Computed values

| formula | case | method | remark | upper-limit estimate of log10(k∞ / s⁻¹) at T = 200 °C | upper-limit estimate of log10(k∞ / s⁻¹) at T = 300 °C | upper-limit estimate of log10(k∞ / s⁻¹) at T = 400 °C |
|---|---|---|---|---|---|---|
| gas-phase reaction ZrF4(py) → ZrF4 + pyridine | py: pyridine | a collision-limit estimate on PBE0-D3(BJ) | not checked against measurements | 6.9 | 8.7 | 10.1 |
| gas-phase reaction AsMe2Ph → AsMe2 + Ph | - | a collision-limit estimate on CCSD(T)//PBE0-D3(BJ) | not checked against measurements | -15.7 | -9.6 | -5.3 |